Simulation summary

crystal  symmetry  experiment  method  result
K2Ca3Si3O10  P-1  -  r2SCAN  high-frequency dielectric constant ε∞ 2.76; frequency of the lowest-lying optic mode at the zone centre 51 cm-1; highest Γ-point phonon frequency including LO–TO splitting 1114 cm-1; mean infrared-active phonon frequency 191 cm-1
LiNbWO6  R3  -  r2SCAN  high-frequency dielectric constant ε∞ 5.19; frequency of the lowest-lying optic mode at the zone centre 125 cm-1; highest Γ-point phonon frequency including LO–TO splitting 977 cm-1
silica (SiO2)  P6/mmm  SiO2 (α-quartz, P3121): electronic permittivity 2.4  HSE06  high-frequency dielectric constant ε∞ 1.94; frequency of the lowest-lying optic mode at the zone centre 56 cm-1; highest Γ-point phonon frequency including LO–TO splitting 1310 cm-1
CsGaF4  P4/mmm  -  r2SCAN  high-frequency dielectric constant ε∞ 2.27; frequency of the lowest-lying optic mode at the zone centre 64 cm-1; highest Γ-point phonon frequency including LO–TO splitting 634 cm-1